{"compound": "Pd7InSb2", "space_group": "I4/mmm", "system": "(100) surface, 8.0 Å film", "method": "r²SCAN", "work function [eV]": 4.5}
{"compound": "ZrPdZn11", "space_group": "P-1", "system": "neutral missing Zn atom (V_Zn) (next to 10 Zn), 26-atom supercell, elemental reference states", "method": "r2SCAN+D3(BJ)-ATM", "formation energy [eV]": 0.8}
{"compound": "Hf3TiS7Se", "space_group": "Cm", "system": "neutral missing S atom (V_S) (site 6 of 7), cell size N_atoms = 36", "method": "r2SCAN+D3(BJ)", "net spin moment of the cell [μB]": 2, "largest spin moment on one atom [μB]": 0.597}
{"compound": "TlNiO3", "space_group": "Pnma", "system": "(100) surface, 10.6 Å film", "method": "r²SCAN", "surface energy [J/m2]": 1.2}
{"compound": "wurtzite zinc sulphide", "method": "GW (G0W0 from HSE06)", "calculated widest gap near the Fermi level [eV]": 3.816, "calculated gap between filled and empty levels [eV]": 3.816, "experiment": "band gap 3.91 eV (2H, 2 K, gap at Gamma)"}
{"compound": "Au3SnSb2", "space_group": "I4/mmm", "system": "(100) facet, 6.0 Å thick film", "method": "vdW-DF2", "density of states within about 0.2 eV of the Fermi level [states/eV per atom]": 0.526}
{"compound": "Ni5GeAs2", "system": "film with its surfaces parallel to the (001) planes, thickness ≈ 11 Å, indices referred to the ordered cell, Bi substituted for the outermost As", "method": "LDA", "density of states within about 0.2 eV of the Fermi level [states/eV per atom]": 0.595}
{"compound": "Mg2Cd2S3Se", "space_group": "P3m1", "system": "substitutional Hg on the Cd site (Hg_Cd) (next to 1 S and 3 Se), sublattice concentration 1/8", "method": "r2SCAN+D3(BJ)", "substitution energy [eV]": 1.1}
{"compound": "NbMoN", "space_group": "P4/nmm", "method": "TM", "remark": "doubtful: it includes the strain energy of another functional's geometry", "formation energy [eV/atom]": -0.9}
{"compound": "Rb3TaSe2Po2", "space_group": "Fmm2", "method": "HSE12", "calculated smallest direct gap [eV]": 2.401, "hole mass (harmonic mean over directions) [m_e]": 0.819}
{"compound": "HfZr2Cr2N5", "space_group": "C2/m", "system": "neutral N vacancy (next to 2 Cr, 1 Hf and 3 Zr), 30-atom cell, from the pure elements", "method": "PBEsol", "formation energy [eV]": 2.9}
{"compound": "Ba2ZnO3", "space_group": "C2/c", "system": "substitutional Pt on the Zn site (Pt_Zn), sublattice concentration 1/4", "method": "r2SCAN+rVV10", "substitution energy [eV]": 3.5}
{"compound": "GeBi4STe6", "space_group": "P-3m1", "system": "substitutional Se on the Te site (Se_Te) (site 3 of 3), sublattice concentration 1/18", "method": "LDA", "substitution energy [eV]": -0.2}
{"compound": "Y2BiTe", "space_group": "R-3m", "system": "(11-20) surface, 10.9 Å film", "method": "LDA", "remark": "doubtful: it includes the strain energy of another functional's geometry", "surface energy [J/m2]": 1.0}
{"compound": "TiPd2", "space_group": "I4/mmm", "system": "(001) facet, 4.3 Å thick film", "method": "BEEF-vdW", "remark": "doubtful: it includes the strain energy of another functional's geometry", "surface energy [J/m2]": 1.5}
{"compound": "Mg3AuZn2", "space_group": "P4/mmm", "system": "(110) facet, 7.0 Å thick film", "method": "HSE06", "remark": "doubtful", "density of states within about 0.2 eV of the Fermi level [states/eV per atom]": 0.314}